At the r²SCAN+rVV10 level, the reaction Ca(hfac)* + F* → Ca vacancy + CaF(hfac)(g) at a top Ca atom (originally bonded to 7 F) on (111) CaF₂ (1.52 nm² cell) (remark: not checked against measurements) shows a desorption energy of the etch product of 5.63 eV.

According to ωB97M-V//r²SCAN+rVV10, the reaction Hf(NH3)* + 4 F* → Hf vacancy + HfF4(NH3)(g) at a top Hf atom (originally bonded to 6 F) on non-crystalline HfF₄ (1.39 nm² cell) (remark: not checked against measurements; one site of one small amorphous model) has a desorption energy of the etch product of 3.66 eV.

At the rev-vdW-DF2//r²SCAN+rVV10 level, the reaction Zr(PMe3)* + 4 F* → ZrF4(PMe3)(g) at the added Zr atom (originally bonded to 6 F) on (100) surface of β-ZrF₄ with one ZrF₄ unit added (1.54 nm² cell) (remark: not checked against measurements; a state may be metastable) shows a desorption energy of the etch product of 1.85 eV.

At the ωB97M-V//r²SCAN+rVV10 level, the reaction La(CO)* + 3 Cl* → La vacancy + LaCl3(CO)(g) at a top La atom (originally bonded to 8 Cl) on LaCl3(10-10) (1.96 nm² cell) (remark: not checked against measurements) shows a desorption energy of the etch product of 5.46 eV.

According to RPBE//r²SCAN+rVV10, the reaction Mo(HCOO)2* → Mo(HCOO)2(g) at the added Mo atom (originally bonded to 4 Mo) on Mo(110) + adatom (1.75 nm² cell) (remark: not checked against measurements; a state may be metastable) has a desorption energy of the etch product of 4.17 eV.

According to rev-vdW-DF2//r²SCAN+rVV10, the reaction ZrBr3* + F* → Zr vacancy + ZrFBr3(g) at a top Zr atom (originally bonded to 6 F) on β-ZrF₄ (100) surface (1.54 nm² cell) (remark: not checked against measurements; a state may be metastable) has a desorption energy of the etch product of 1.86 eV.

According to rev-vdW-DF2//r²SCAN+rVV10, the reaction GaCl3* → Ga vacancy + GaCl3(g) at a top Ga atom (originally bonded to 3 F and 2 O) on fluorinated β-Ga₂O₃ (010) surface with an F coverage of 11.6 nm⁻² (1.37 nm² cell) (remark: not checked against measurements; a state may be metastable; the surface is metastable, as it has a lower form) has a desorption energy of the etch product of 3.00 eV.

At the RPBE//r²SCAN+rVV10 level, the reaction Al(py)* + 3 F* → AlF3(py)(g) (py = pyridine) at the added Al atom (originally bonded to 5 F) on α-AlF₃ (01-12) surface with one additional AlF₃ unit on it (1.92 nm² cell) (remark: not checked against measurements; a state may be metastable) shows a desorption energy of the etch product of 0.55 eV.

At the HSE06-D3(BJ)//r²SCAN+rVV10 level, the reaction Ga(HCOO)* + 2 F* → Ga vacancy + GaF2(HCOO)(g) at a top Ga atom (originally bonded to 5 F) on fivefold site of GaF₃(01-12) (2.01 nm² cell) (remark: not checked against measurements) shows a desorption energy of the etch product of 4.85 eV.

At the rev-vdW-DF2//r²SCAN+rVV10 level, the reaction Mg(OiPr)* + Cl* → Mg vacancy + MgCl(OiPr)(g) at a top Mg atom (originally bonded to 5 Cl) on MgCl2(10-14) (1.56 nm² cell) (remark: not checked against measurements) shows a desorption energy of the etch product of 3.52 eV.

According to r²SCAN+rVV10, the reaction Hf(CH3COO)* + 3 F* → Hf vacancy + HfF3(CH3COO)(g) at a top Hf atom (originally bonded to already come out onto the surface, 6.3 Å from its site, and has 6 F) on fluorinated m-HfO₂(-111) with 18.3 F/nm² (in a rebuilt form of the surface, 1.31 nm² cell) (remark: not checked against measurements; a state may be metastable; the surface has many rebuilt forms, and lower ones may exist; the surface is metastable, as it has a lower form) has a desorption energy of the etch product of 3.22 eV.

According to HSE06-D3(BJ)//r²SCAN+rVV10, the reaction Zn(NH3)2* + 2 F* → Zn vacancy + ZnF2(NH3)2(g) at a top Zn atom (originally bonded to 4 F and 1 O) on fluorinated wurtzite ZnO(10-10), with 11.9 F per nm² (1.34 nm² cell) (remark: not checked against measurements; the surface is metastable, as it has a lower form) has a desorption energy of the etch product of 3.13 eV.

According to RPBE//r²SCAN+rVV10, the reaction AlH3* → Al vacancy + AlH3(g) at a top Al atom (originally bonded to 3 O and 3 F) on fluorinated α-Al2O3(0001), with 15.3 F per nm² (1.37 nm² cell) (remark: not checked against measurements) has a desorption energy of the etch product of 2.15 eV.

At the HSE06-D3(BJ)//r²SCAN+rVV10 level, the reaction InBr2* + F* → In vacancy + InFBr2(g) at a top In atom (originally bonded to 3 O and 3 F) on F-covered bixbyite In₂O₃(111) with 3.4 F atoms per nm² (1.78 nm² cell) (remark: not checked against measurements; a state may be metastable) shows a desorption energy of the etch product of 5.79 eV.

At the ωB97M-V//r²SCAN+rVV10 level, the reaction In(NMe2)* + 2 F* → In vacancy + InF2(NMe2)(g) at a top In atom (originally bonded to 6 F) on (01-12) InF₃ (1.17 nm² cell) (remark: not checked against measurements) shows a desorption energy of the etch product of 5.00 eV.

At the ωB97M-V//r²SCAN+rVV10 level, the reaction Cu(CO)* + I* → Cu vacancy + CuI(CO)(g) at a top Cu atom (originally bonded to 3 I) on CuI(110) (1.52 nm² cell) (remark: not checked against measurements; includes a rearrangement of the surface; the vacancy's form may be peculiar to r2SCAN+rVV10) shows a desorption energy of the etch product of 3.07 eV.

At the HSE06-D3(BJ)//r²SCAN+rVV10 level, the reaction Zn(N2H4)* + 2 Cl* → Zn vacancy + ZnCl2(N2H4)(g) at a top Zn atom (originally bonded to 4 Cl) on δ-ZnCl₂(100) surface (1.82 nm² cell) (remark: not checked against measurements) shows a desorption energy of the etch product of 2.43 eV.

At the r²SCAN+rVV10 level, the reaction Sr(Me2amd)* + F* → Sr vacancy + SrF(Me2amd)(g) (Me2amd = N,N'-dimethylacetamidinate) at a top Sr atom (originally bonded to 7 F) on (111) SrF₂ (1.29 nm² cell) (remark: not checked against measurements) shows a desorption energy of the etch product of 5.79 eV.

At the ωB97M-V//r²SCAN+rVV10 level, the reaction YCl3(TMEDA)* + 3 H* (on O) → Y vacancy holding 3 H + YCl3(TMEDA)(g) (TMEDA = tetramethylethylenediamine) at a top Y atom (originally bonded to 5 O) on bare bixbyite Y2O3(111) (1.94 nm² cell) (remark: not checked against measurements; a state may be metastable) shows a desorption energy of the etch product of 4.74 eV.

At the HSE06-D3(BJ)//r²SCAN+rVV10 level, the reaction ScCl2* + F* → Sc vacancy + ScFCl2(g) at a top Sc atom (originally bonded to 5 F) on ScF3(100) at its fivefold site (1.62 nm² cell) (remark: not checked against measurements; a state may be metastable; the vacancy's form may be peculiar to r2SCAN+rVV10) shows a desorption energy of the etch product of 5.58 eV.

According to r²SCAN+rVV10, the reaction Ni(NH3)* + 2 Cl* → Ni vacancy + NiCl2(NH3)(g) at a top Ni atom (originally bonded to 5 Cl) on (10-14) NiCl₂ (1.44 nm² cell) (remark: not checked against measurements) has a desorption energy of the etch product of 3.38 eV.

According to HSE06-D3(BJ)//r²SCAN+rVV10, the reaction Ti(acac)4* + 4 H* (on O) → Ti vacancy holding 4 H + Ti(acac)4(g) at a top Ti atom (originally bonded to 5 O) on clean anatase TiO₂ (101) slab (1.55 nm² cell) (remark: not checked against measurements; crowded by its periodic images) has a desorption energy of the etch product of 3.88 eV.

According to HSE06-D3(BJ)//r²SCAN+rVV10, the reaction Cu(acac)2* + 2 H* (on O) → Cu vacancy holding 2 H + Cu(acac)2(g) at a top Cu atom (originally bonded to 3 O) on bare CuO(111) (1.39 nm² cell) (remark: not checked against measurements; a state may be metastable; another spin state is close in energy; crowded by its periodic images; r2SCAN+rVV10 distorts this crystal's cell) has a desorption energy of the etch product of 2.92 eV.

At the r²SCAN+rVV10 level, the reaction Cu(THF)2* + 2 Cl* → Cu vacancy + CuCl2(THF)2(g) at a top Cu atom (originally bonded to 4 Cl) on (001) CuCl₂ (1.67 nm² cell) (remark: not checked against measurements; a lower magnetic state may exist; a state may be metastable) shows a desorption energy of the etch product of 2.38 eV.